Calculated properties

* Pd12Sn3As in #123: r2SCAN calculated band gap including spin-orbit coupling 0.00 eV
* TiTa3Co2 in #42: r2SCAN calculated band gap including spin-orbit coupling 0.00 eV
* Ti2TeS2 in #11: r2SCAN calculated band gap including spin-orbit coupling 0.00 eV
* Mg6CuAu5 in #65: r2SCAN calculated band gap including spin-orbit coupling 0.00 eV
* PtAu in R-3m: r2SCAN calculated band gap including spin-orbit coupling 0.00 eV [experiment: Au0.5Pt0.5 (alloy): band gap = 0 eV (metallic, no gap)]
* Ta2PtTe6 in C2/m: HSE06 calculated band gap including spin-orbit coupling 0.00 eV
* SrSnBi in Cm: HSE06 calculated band gap including spin-orbit coupling 0.00 eV
* EuPtSn in Pnma: r2SCAN calculated band gap including spin-orbit coupling 0.00 eV
* Nb3Ir5 in Cmmm: r2SCAN calculated band gap including spin-orbit coupling 0.00 eV